{"formula": "SnMn3", "sg": "No. 194", "case": "Lu on the Sn site, 1 in 6", "xc": "PBEsol+DMFT", "largest persistent d-electron local moment in the paramagnet [Bohr magnetons]": 2.172, "max. instantaneous d moment [Bohr magnetons]": 2.767}
{"formula": "B2 zirconium cobalt", "case": "neutral vacancy on the Co sublattice, 32-atom cell", "xc": "PBEsol+DMFT", "remark": "not the ground state", "largest persistent d-electron local moment in the paramagnet [Bohr magnetons]": 0.731, "max. instantaneous d moment [Bohr magnetons]": 1.561}
{"formula": "Zn8Co4Hf", "sg": "No. 12", "xc": "PBEsol+DMFT", "largest persistent d-electron local moment in the paramagnet [Bohr magnetons]": 0.511, "max. instantaneous d moment [Bohr magnetons]": 1.429}
{"formula": "CuAl2-type iron digermanide", "case": "Zn on the Fe site, 1 in 8", "xc": "PBEsol+DMFT", "largest persistent d-electron local moment in the paramagnet [Bohr magnetons]": 1.104, "max. instantaneous d moment [Bohr magnetons]": 1.969}
{"formula": "Ag3Ni2PtO6", "sg": "No. 12", "xc": "PBEsol+DMFT", "largest persistent d-electron local moment in the paramagnet [Bohr magnetons]": 1.732, "max. instantaneous d moment [Bohr magnetons]": 1.825}
{"formula": "Fe4Mn(001) surface", "sg": "No. 69", "case": "9.9 Å film", "xc": "PBEsol+DMFT", "largest persistent d-electron local moment in the paramagnet [Bohr magnetons]": 2.163, "max. instantaneous d moment [Bohr magnetons]": 2.561}
{"formula": "delafossite PdCoO2", "sg": "R-3m", "case": "Ca substituting for Pd, 1 in 7", "xc": "PBEsol+DMFT", "largest persistent d-electron local moment in the paramagnet [Bohr magnetons]": 0.112, "max. instantaneous d moment [Bohr magnetons]": 1.032}
{"formula": "elpasolite CrNaK2F6(110) surface", "case": "8.8 Å film", "xc": "PBEsol+DMFT", "largest persistent d-electron local moment in the paramagnet [Bohr magnetons]": 2.923, "max. instantaneous d moment [Bohr magnetons]": 3.008}